First-principles data

Within hybrid DFT (HSE06), As at the O position in monoclinic HfO2 (charge 0, spin 1/2, on the O site with 3 Hf at a mean 2.08 Å, about C1 symmetry, nucleus: Hf with 6 O at 2.02 to 2.24 Å and 1 As at 2.79 Å, 2.79 Å from the atom with the most spin) (remark: this charge is never the stable one; the isotropic part lacks core polarization) is found to have a smallest-magnitude principal value of the ¹⁷⁷Hf hyperfine tensor of 22.3 MHz, a ¹⁷⁷Hf principal hyperfine coupling constant (middle by magnitude) of 22.7 MHz and a principal component of A(¹⁷⁷Hf) with the largest absolute value of 31.1 MHz.